Simulation summary

With GGA-PBEsol, we obtain for the (110) face of tetragonal Co3Ga2Al in P4/mmm, tetragonal (8.0 Å thick layer) a surface energy of 2.0 J m⁻².
Calculations on the (10-10) face of rhombohedral Mg2LaAu4Zn in R-3m, rhombohedral (6.5 Å thick layer) with GGA-PBEsol yield a surface energy of 1.1 J m⁻².
Calculations on the (11-20) surface of K2PbSnAs2 in P3m1 (10.5 Å film) with BLYP yield a surface energy of 0.3 J m⁻².
Calculations on the (100) face of tetragonal Pd2CuAl in I4/mmm, tetragonal (6.0 Å thick layer) with r²SCAN yield a surface energy of 1.7 J m⁻².
Calculations on the (11-20) face of hexagonal RuCo2Ni in P-6m2, hexagonal (6.4 Å thick layer) with HSE (remark: doubtful: it includes the strain energy of another functional's geometry) yield a surface energy of 1.8 J m⁻².
In experiments on Cu0.4Au0.6 (alloy), the mean surface energy is 0.91 J/m² (1123 K). With BEEF-vdW, we obtain for the (110) face of tetragonal Au3Cu2 in I4/mmm, tetragonal (4.0 Å thick layer) (remark: doubtful: it includes the strain energy of another functional's geometry) a surface energy of 1.0 J m⁻².
Calculations on the (101) face of tetragonal NbRu5Al4 in P4/mmm, tetragonal (8.9 Å thick layer) with r²SCAN+D3(BJ)-ATM yield a surface energy of 3.0 J m⁻².
Calculations on the (010) face of monoclinic Sr6GeN2 in C2/m, monoclinic (7.9 Å thick layer) with HSE (remark: doubtful: it includes the strain energy of another functional's geometry) yield a surface energy of 0.4 J m⁻².
Calculations on the (10-10) face of trigonal Zr3C2N in P-3m1, trigonal (5.7 Å thick layer) with MACE-MPA-0 (machine-learned potential) yield a surface energy of 3.4 J m⁻².
Calculations on the (100) face of tetragonal ordered Cd0.5Hg0.5S in P-4m2, tetragonal (14.5 Å thick layer) with GGA-PBEsol yield a surface energy of 0.3 J m⁻².
With MACE-MPA-0 (machine-learned potential), we obtain for the (100) surface of Fe3PtNi2 in Cmmm (3.6 Å film) a surface energy of 2.0 J m⁻².
Calculations on the (11-20) face of hexagonal Ti4AuGaC2 in P-6m2, hexagonal (7.6 Å thick layer) with vdW-DF2 (remark: doubtful: it includes the strain energy of another functional's geometry) yield a surface energy of 1.8 J m⁻².
With r²SCAN, we obtain for the (11-20) surface of Ca2RhAl in R3m (8.4 Å film) a surface energy of 0.8 J m⁻².
With LDA, we obtain for the (10-11) face of trigonal CaZn2Bi2 in P-3m1, trigonal (10.4 Å thick layer) (remark: doubtful: it includes the strain energy of another functional's geometry) a surface energy of 0.4 J m⁻².
Calculations on the (110) face of tetragonal CaMgLa2 in P4mm, tetragonal (7.8 Å thick layer) with BEEF-vdW (remark: doubtful: it includes the strain energy of another functional's geometry) yield a surface energy of 0.7 J m⁻².
With revTPSS, we obtain for the (110) face of rock salt SrPo (11.9 Å thick layer) (remark: doubtful: it includes the strain energy of another functional's geometry) a surface energy of 0.6 J m⁻².